Simulation summary

Calculations on a (0001)-oriented Fe3Co2 surface (space group R-3m, No. 166) (thickness t = 8.2 Å) with CHGNet 0.3.0 (machine-learned potential) yield a surface energy γ of 1.58 J/m².

With MACE-MPA-0 (machine-learned potential), we obtain for a (010)-oriented Ni2GeSi surface (space group P2_1/m, No. 11) (thickness t = 8.4 Å) a surface energy γ of 1.56 J/m².

With PET-OMAD-S (machine-learned potential), we obtain for a (100)-oriented CaN2 surface (space group I4/mmm, No. 139) (thickness t = 5.4 Å) a surface energy γ of 0.61 J/m².

Calculations on a (110)-oriented ZnTe surface (thickness t = 17.2 Å) with RPBE (remark: doubtful: it includes the strain energy of another functional's geometry) yield a surface energy γ of 0.19 J/m². Measurements on the (110) surface of ZnTe (F-43m) find a surface energy of 0.56 J/m² ((110) face, fracture energy, fracture experiments).

With PBEsol, we obtain for the (001) surface of CoNiGeSi (space group P21/m) (17.5 Å film) a surface energy γ of 1.96 J/m².

Calculations on a (100)-oriented NbMo surface (space group Cmmm, No. 65) (thickness t = 12.9 Å) with WC (remark: doubtful: it includes the strain energy of another functional's geometry) yield a surface energy γ of 3.32 J/m².

With r2SCAN+D3(BJ), we obtain for the (010) surface of ZrTi3N4 (space group C2/m) (7.6 Å film) (remark: doubtful: it includes the strain energy of another functional's geometry) a surface energy γ of 3.39 J/m².

With MEAM (force field), we obtain for a (110)-oriented Ti3Pd5 surface (space group P4/mmm, No. 123) (thickness t = 7.0 Å) a surface energy γ of 2.06 J/m².

With LDA, we obtain for a (11-20)-oriented Mg3ZnO4 surface (space group P3m1, No. 156) (thickness t = 6.4 Å) a surface energy γ of 1.50 J/m².

With SevenNet-0+D3(BJ) (machine-learned potential), we obtain for the (010) surface of LiInF4 (space group Pbcn) (11.7 Å film) a surface energy γ of 0.65 J/m².

Calculations on a (110)-oriented half-Heusler TiPtGe surface (space group F-43m, No. 216) (thickness t = 8.4 Å) with LDA (remark: doubtful: it includes the strain energy of another functional's geometry) yield a surface energy γ of 2.26 J/m².

With PBE, we obtain for a (100)-oriented NiZnAs2Te2 surface (space group Pmn2_1, No. 31) (thickness t = 6.5 Å) a surface energy γ of 0.31 J/m².